DFT results

formula & space group & method & remark & result \\
\hline
germanium(II) telluride & #166 & r2SCAN+rVV10 & - & monolayer thickness between outermost atomic centers 1.55 Å; single-layer strain on separation from the parent crystal -2.8 %; interlayer spacing in the crystal 4.10 Å; minimum interatomic separation between neighbouring layers 2.95 Å \\
Sr2PdAl & R3m & r2SCAN+rVV10 & - & monolayer thickness between outermost atomic centers 4.08 Å; single-layer strain on separation from the parent crystal 1.7 %; interlayer spacing in the crystal 8.15 Å; minimum interatomic separation between neighbouring layers 4.56 Å \\
Nb$_{2}$CSe$_{2}$ & #166 & r2SCAN+rVV10 & - & monolayer thickness between outermost atomic centers 5.89 Å; single-layer strain on separation from the parent crystal 0.0 %; interlayer spacing in the crystal 9.12 Å; minimum interatomic separation between neighbouring layers 3.76 Å \\
C$_{4}$H$_{6}$FKN$_{2}$O$_{6}$S & #2 & r2SCAN+rVV10 & - & monolayer thickness between outermost atomic centers 8.61 Å; interlayer spacing in the crystal 8.18 Å; minimum interatomic separation between neighbouring layers 1.97 Å \\
NaBeInF$_{4}$ & #11 & r2SCAN+rVV10 & - & monolayer thickness between outermost atomic centers 5.33 Å; interlayer spacing in the crystal 7.50 Å; minimum interatomic separation between neighbouring layers 3.56 Å \\
C7H7ClCoN2O4 & C2/c & r2SCAN+rVV10 & - & monolayer thickness between outermost atomic centers 9.98 Å; interlayer spacing in the crystal 8.12 Å; minimum interatomic separation between neighbouring layers 2.31 Å \\
Sr$_{2}$RhIrGe$_{2}$ & #72 & r2SCAN+rVV10 & - & monolayer thickness between outermost atomic centers 5.12 Å; single-layer strain on separation from the parent crystal 0.0 %; interlayer spacing in the crystal 8.49 Å; minimum interatomic separation between neighbouring layers 4.39 Å \\
AgRuF$_{7}$ & #14 & r2SCAN+rVV10 & - & monolayer thickness between outermost atomic centers 8.33 Å; interlayer spacing in the crystal 7.70 Å; minimum interatomic separation between neighbouring layers 2.59 Å \\
NaCl·H2O & Pmma & r2SCAN+rVV10 & - & monolayer thickness between outermost atomic centers 4.69 Å; interlayer spacing in the crystal 5.25 Å; minimum interatomic separation between neighbouring layers 2.21 Å \\
TaS$_{2}$Br & #63 & r2SCAN+rVV10 & - & monolayer thickness between outermost atomic centers 4.46 Å; single-layer strain on separation from the parent crystal 0.0 %; interlayer spacing in the crystal 6.38 Å; minimum interatomic separation between neighbouring layers 3.78 Å \\
ZrTi3Te8 & R-3m & r2SCAN+rVV10 & - & monolayer thickness between outermost atomic centers 3.49 Å; single-layer strain on separation from the parent crystal 0.0 %; interlayer spacing in the crystal 6.92 Å; minimum interatomic separation between neighbouring layers 4.05 Å \\
NaYAt$_{4}$ & #10 & r2SCAN+rVV10 & - & monolayer thickness between outermost atomic centers 3.73 Å; interlayer spacing in the crystal 7.13 Å; minimum interatomic separation between neighbouring layers 4.22 Å \\
Ba$_{2}$PtIn & #8 & r2SCAN+rVV10 & - & monolayer thickness between outermost atomic centers 4.05 Å; interlayer spacing in the crystal 8.43 Å; minimum interatomic separation between neighbouring layers 4.86 Å \\
Ni$_{2}$AsTe$_{2}$ & #194 & r2SCAN+rVV10 & - & monolayer thickness between outermost atomic centers 5.18 Å; single-layer strain on separation from the parent crystal -1.2 %; interlayer spacing in the crystal 8.26 Å; minimum interatomic separation between neighbouring layers 3.85 Å \\
ScCrCl6 & C2 & r2SCAN+U+rVV10 & - & monolayer thickness between outermost atomic centers 2.75 Å; interlayer spacing in the crystal 5.83 Å; minimum interatomic separation between neighbouring layers 3.61 Å \\
CoPt$_{2}$Te$_{6}$ & #12 & r2SCAN+rVV10 & - & monolayer thickness between outermost atomic centers 2.93 Å; interlayer spacing in the crystal 5.93 Å; minimum interatomic separation between neighbouring layers 3.81 Å \\
NaH$_{4}$I & #71 & r2SCAN+rVV10 & The exfoliation energy lies outside the usual range, so it may be wrong & monolayer thickness between outermost atomic centers 5.16 Å; interlayer spacing in the crystal 6.42 Å; minimum interatomic separation between neighbouring layers 2.95 Å \\
C$_{12}$H$_{10}$Cl$_{2}$CsN$_{2}$O$_{4}$ & #2 & r2SCAN+rVV10 & - & monolayer thickness between outermost atomic centers 13.31 Å; interlayer spacing in the crystal 11.68 Å; minimum interatomic separation between neighbouring layers 2.38 Å \\
monoclinic C7H5CaNO5 & P21/c & r2SCAN+rVV10 & - & monolayer thickness between outermost atomic centers 11.72 Å; interlayer spacing in the crystal 10.79 Å; minimum interatomic separation between neighbouring layers 1.75 Å \\
BaSrIrSi & #160 & r2SCAN+rVV10 & - & monolayer thickness between outermost atomic centers 4.19 Å; single-layer strain on separation from the parent crystal 1.4 %; interlayer spacing in the crystal 8.68 Å; minimum interatomic separation between neighbouring layers 4.90 Å \\
CuRh$_{2}$F$_{11}$ & #45 & r2SCAN+rVV10 & - & monolayer thickness between outermost atomic centers 5.22 Å; interlayer spacing in the crystal 5.48 Å; minimum interatomic separation between neighbouring layers 2.62 Å \\
BaNi & #194 & r2SCAN+rVV10 & - & monolayer thickness between outermost atomic centers 4.10 Å; single-layer strain on separation from the parent crystal 0.0 %; interlayer spacing in the crystal 8.43 Å; minimum interatomic separation between neighbouring layers 4.93 Å \\
Mn$_{2}$Sb$_{3}$O$_{6}$Cl & #13 & r2SCAN+U+rVV10 & - & monolayer thickness between outermost atomic centers 7.67 Å; interlayer spacing in the crystal 9.84 Å; minimum interatomic separation between neighbouring layers 3.28 Å \\
ErHCl & #166 & r2SCAN+rVV10 & - & monolayer thickness between outermost atomic centers 6.02 Å; single-layer strain on separation from the parent crystal 0.0 %; interlayer spacing in the crystal 8.98 Å; minimum interatomic separation between neighbouring layers 3.65 Å \\